| Crystal | Space group | System | Functional | Result |
|---|---|---|---|---|
| ScTi2VO6 | R3, rhombohedral | Ti_{i}⁰ center, 40-atom host supercell | DFT-PBEsol | density of states within about 0.4 eV of the Fermi level 0.444 states/eV per atom; spin polarisation near the Fermi level -16.90 %; net spin moment of the cell 4.425 μB; largest spin moment on one atom 1.556 μB |
| scheelite scandium vanadate | - | Te_{Sc} center, substituted fraction x = 1/10 | DFT-r2SCAN | lattice constant a 4.867 Å; lattice constant c 10.64 Å; mean distance from the doped site to its 8 nearest neighbours 2.259 Å; change in volume per atom 0.837 % |